First-principles data

ωB97M-V//r²SCAN+rVV10 run on silanol-terminated SiO2(101) in the α-cristobalite structure, αOH = 4.9 OH/nm² (single silanols only), reaction O-SiCl3* + NH3 → O-SiCl2(NH2)* + HCl (co-reactant's ligand exchange; following O-H* + SiCl4 → O-SiCl3* + HCl; the grafted Si is bonded to one O of the surface), 1.63 nm² supercell (remark: not checked against measurements; that state lies past the path's highest saddle) finished: adsorption energy before reaction (negative if bound) = -0.67 eV
ωB97M-V//r²SCAN+rVV10 run on (111) surface of silicon with one H atop every top-layer Si atom, etch step (*Si)SiHF2 + HF(g) → *SiH + SiHF3(g) (HF breaking the last Si-Si back bond), 1.15 nm² supercell (remark: not checked against measurements) finished: adsorption energy before reaction (negative if bound) = -0.27 eV, reaction energy (from the separated reactants to the separated products) = -1.44 eV, reaction energy (from the separated reactants to the adsorbed products, before desorption) = -1.60 eV, desorption energy of the gaseous product = 0.17 eV
HSE06-D3(BJ)//r²SCAN+rVV10 run on Cl/Si0.5Ge0.5(100)-(2×1) at a coverage of one Cl on each dimer atom, etch step (*Ge)(*Si)GeCl2 + HCl(g) → (*Si)GeCl3 + *GeH (HCl breaking the Ge-Ge back bond; once the site has reacted with 1 Cl2), at the Ge that starts bonded to Cl at 2.18, Cl at 2.27, Si at 2.44 and Ge at 2.52 Å, whose 2.52 Å bond breaks, 1.22 nm² cell (remark: not checked against measurements; includes the strain of a crowded layer; one random arrangement of the alloy) finished: adsorption energy before reaction (negative if bound) = -0.17 eV, reaction energy (from the separated reactants to the product) = -0.30 eV
RPBE//r²SCAN+rVV10 run on β-Si3N4(0001) with 6.0 NH2 and 6.0 NH per nm², reaction N-H* + MgCp2 → N-Mg(C5H5)* + CpH (first ligand exchange), 1.50 nm² cell (remark: not checked against measurements) finished: adsorption energy before reaction (negative if bound) = 0.64 eV, reaction energy (from the separated reactants to the separated products) = 0.42 eV, reaction energy (from the separated reactants to the separated products, at the best site found) = 0.32 eV, reaction energy (from the separated reactants to the adsorbed products, before desorption) = 1.45 eV
RPBE//r²SCAN+rVV10 run on 2×1 reconstruction of the clean Ge(001) surface, reaction Ge2H6(g) → Ge2H5* + H* (dissociative adsorption) at the two atoms of one dimer (bare Ge and bare Ge), 2.56 nm² supercell (remark: not checked against measurements) finished: adsorption energy before reaction (negative if bound) = 0.20 eV, reaction energy (from the separated reactants to the product) = -0.89 eV
r²SCAN+rVV10 run on F-terminated β-Ga2O3(010) (11.6 F/nm²), ligand transfer F* + Si(CH3)4 → CH3* + SiF(CH3)3, which hands CH3 to a top Ga atom (originally bonded to 3 F and 2 O), 1.37 nm² supercell (remark: not checked against measurements; the surface is metastable, as it has a lower form) finished: adsorption energy before reaction (negative if bound) = -0.84 eV, reaction energy (from the separated reactants to the adsorbed products, before desorption) = -1.50 eV, reaction energy (from the separated reactants to the separated products, in the surface's lowest form found) = -0.64 eV